Computed values

formula & case & functional & remark & log10 of an upper bound on the rate constant in s⁻¹ (300 °C, in 100 Pa of N2) \\
\hline
gas-phase reaction cyclo[C(CH3)CH2CH2CH2CH2CH] → cyclo[C(CH3)CHCH2CH2CH2CH] + H & - & a collision-limit estimate on ωB97M(2)//PBE0-D3(BJ) with Lindemann falloff & not checked against measurements & -15.1 \\
gas-phase reaction Al(iPr-amd)(C2H5)2 → Al(C2H5)2 + iPr-amd & iPr-amd: N,N'-diisopropylacetamidinate & a collision-limit estimate on CCSD(T)//PBE0-D3(BJ) with Lindemann falloff & not checked against measurements & -25.7 \\
gas-phase reaction Mo(PhMe)2 → Mo(PhMe) + PhMe & - & a collision-limit estimate on r²SCAN-D4//PBE0-D3(BJ) with Lindemann falloff & not checked against measurements & -11.5 \\
the gas-phase reaction Ti(CH3)2Cp2 → Ti(CH3)Cp2 + CH3 & - & a collision-limit estimate on ωB97M(2)//PBE0-D3(BJ) with Lindemann falloff & not checked against measurements & 1.9 \\
gas-phase reaction Al(MeCp)I2 → Al(MeCp)I + I & - & a collision-limit estimate on r²SCAN-D4//PBE0-D3(BJ) with Lindemann falloff & not checked against measurements & -10.6 \\
gas-phase reaction SiBr(CH3)3 → SiBr(CH3)2 + CH3 & - & a collision-limit estimate on r²SCAN-D4//PBE0-D3(BJ) with Lindemann falloff & not checked against measurements & -13.3 \\
the gas-phase reaction Sc(acac)3 → Sc(acac)2(CH3) + CH3C(O)CHCO & acac: acetylacetonate & transition-state theory on r²SCAN-D4//ωB97M-V with Lindemann falloff & the same calculation in ωB97M-V missed its lab check on main-group rates; the saddle lies below the separated products; a bond opens before this saddle, over an unknown barrier & -13.1 \\
gas-phase reaction Al(CH3CH(CH2)CH3)2Cp → Al(CH3CH(CH2)CH3)(CH3CHCH2)Cp + CH3 & - & a collision-limit estimate on ωB97M-V//PBE0-D3(BJ) with Lindemann falloff & not checked against measurements & -11.7 \\
gas-phase reaction CH2C(OH)CHCO → CH2C(O)CHCO + H & - & a collision-limit estimate on ωB97M(2)//PBE0-D3(BJ) with Lindemann falloff & not checked against measurements & -14.0 \\
gas-phase reaction AlH(CH3)F → Al(CH3)F + H & - & a collision-limit estimate on ωB97M(2)//PBE0-D3(BJ) with Lindemann falloff & not checked against measurements & -16.0 \\
gas-phase reaction WOF → WO + F & - & a collision-limit estimate on ωB97M(2)//PBE0-D3(BJ) with Lindemann falloff & not checked against measurements; spin-orbit coupling is treated only roughly; a ground state's spin is unsure & -41.5 \\
gas-phase reaction Al(acac)I2 → AlI2 + acac & acac: acetylacetonate & a collision-limit estimate on PBE0-D3(BJ) with Lindemann falloff & not checked against measurements & -28.3 \\
gas-phase reaction SiCl3OCH(CH2N(CH3)2)(CH3) → SiCl3OCH(CH2NCH3)(CH3) + CH3 & - & a collision-limit estimate on ωB97M(2)//PBE0-D3(BJ) with Lindemann falloff & not checked against measurements & -10.9 \\
gas-phase reaction BH3 → BH2 + H & - & a collision-limit estimate on CCSD(T)//PBE0-D3(BJ) with Lindemann falloff & not checked against measurements & -28.3 \\
the gas-phase reaction CH3C(CH2)NH2 → CH2C(CH2)NH2 + H & - & a collision-limit estimate on ωB97M(2)//PBE0-D3(BJ) with Lindemann falloff & not checked against measurements & -18.0 \\
gas-phase reaction CH2CHNCH2 → CH2CNCH2 + H & - & a collision-limit estimate on PBE0-D3(BJ) with Lindemann falloff & not checked against measurements & -17.0 \\
gas-phase reaction Ir(hfac)(CO)2 → Ir(CO)2 + hfac & hfac: hexafluoroacetylacetonate & a collision-limit estimate on CCSD(T)//PBE0-D3(BJ) with Lindemann falloff & not checked against measurements; spin-orbit coupling is treated only roughly & -20.7 \\
gas-phase reaction Al(CH3)BrCl → AlBrCl + CH3 & - & a collision-limit estimate on PBE0-D3(BJ) with Lindemann falloff & not checked against measurements & -12.9 \\
the gas-phase reaction cyclo[C(CH(CH3)2)CH2CH2CH(CH3)CH2CH] → cyclo[C(CHCH3)CH2CH2CH(CH3)CH2CH] + CH3 & - & a collision-limit estimate on PBE0-D3(BJ) with Lindemann falloff & not checked against measurements & -7.6 \\
gas-phase reaction NbBr5 → NbBr4 + Br & - & a collision-limit estimate on CCSD(T)//PBE0-D3(BJ) with Lindemann falloff & not checked against measurements & -2.4 \\
gas-phase reaction Al(EtCp)I2 → AlHI2 + cyclo[C(CHCH3)CHCHCHCH] & - & transition-state theory on PBE0-D3(BJ) with Lindemann falloff & the same calculation in ωB97M-V missed its lab check on main-group rates; the saddle lies below the separated products; a bond opens before this saddle, over an unknown barrier & -3.7 \\
gas-phase reaction Zn(C2H5)Br → Zn(C2H5) + Br & - & a collision-limit estimate on ωB97M-V//PBE0-D3(BJ) with Lindemann falloff & not checked against measurements & -18.7 \\
gas-phase reaction CpH → Cp + H & - & a collision-limit estimate on CCSD(T)//PBE0-D3(BJ) with Lindemann falloff & not checked against measurements & -14.3 \\
the gas-phase reaction AlF2I → AlF2 + I & - & a collision-limit estimate on ωB97M(2)//PBE0-D3(BJ) with Lindemann falloff & not checked against measurements & -17.2 \\
gas-phase reaction Al(N(CH3)2)Br2 → AlBr2 + N(CH3)2 & - & a collision-limit estimate on PBE0-D3(BJ) with Lindemann falloff & not checked against measurements & -13.1 \\
the gas-phase reaction CH3Br → CH3 + Br & - & a collision-limit estimate on r²SCAN-D4//PBE0-D3(BJ) with Lindemann falloff & not checked against measurements & -12.8 \\
gas-phase reaction Al(CH3CH(CH2)CH3)2(MeCp) → Al(CH3CH(CH2)CH3)(MeCp) + CH3CH(CH2)CH3 & - & a collision-limit estimate on PBE0-D3(BJ) with Lindemann falloff & not checked against measurements & -5.9 \\
gas-phase reaction AlH2(hfac) → AlH(hfac) + H & hfac: hexafluoroacetylacetonate & a collision-limit estimate on r²SCAN-D4//PBE0-D3(BJ) with Lindemann falloff & not checked against measurements & -7.5 \\
gas-phase reaction Al(C2H5)I2 → AlI2 + C2H5 & - & a collision-limit estimate on PBE0-D3(BJ) with Lindemann falloff & not checked against measurements & -7.6 \\
the gas-phase reaction W((CH3)3CN)2(N(CH3)2)2 → W((CH3)3CN)2(N(CH3)2) + N(CH3)2 & - & a collision-limit estimate on PBE0-D3(BJ) with Lindemann falloff & not checked against measurements & -10.9 \\
gas-phase reaction Al(CH3CH(CH2)CH3)2(CH2CHCH2) → Al(CH3CH(CH2)CH3)(CH2CHCH2) + CH3CH(CH2)CH3 & - & a collision-limit estimate on PBE0-D3(BJ) with Lindemann falloff & not checked against measurements & -6.2 \\
gas-phase reaction WOBr4 → WBr4 + O & - & a collision-limit estimate on ωB97M-V//PBE0-D3(BJ) with Lindemann falloff & not checked against measurements; unsure, as CCSD(T) disagrees & -31.7 \\